DFT results

Compound & Symmetry & Theory & Remark & Result \\
\hline
PbSn2Se2Te & P3m1 & PBEsol & - & hole mass (harmonic mean over directions) 0.348 m_e \\
SnBiSbTe$_4$ & P2/m, monoclinic & SG4 & - & hole mass (harmonic mean over directions) 0.140 m_e \\
CdGa$_2$GeN$_4$ & I$\bar{4}$2m, tetragonal & PBEsol & - & hole mass (harmonic mean over directions) 0.353 m_e; shear modulus (Hill average) 87.35 GPa; Young's modulus (Hill average) 224.4 GPa; elastic constant C11 251.6 GPa; elastic constant C12 135.6 GPa; elastic constant C13 141.3 GPa \\
CsK2Li3Se3O12 & Imm2 & r²SCAN & doubtful: the cell's symmetry or starting geometry may have kept it from a lower structure & hole mass (harmonic mean over directions) 2.359 m_e \\